First-principles data

Formula & Symmetry & Method & Result & observed \\
\hline
K3BAs2 & C2/c & r2SCAN+rVV10 & hull distance 0.0 meV per atom; cohesive energy per atom 3.03 eV atom⁻¹; theoretical density 2.54 g/cc & density 2.464 g/cm³ (monoclinic, calculated from X-ray cell) \\
Na2UF6 & P-3 & r2SCAN+U & average partial charge on sodium by Bader partitioning 0.91 e; average partial charge on uranium by Bader partitioning 2.90 e; average partial charge on fluorine by Bader partitioning -0.79 e & - \\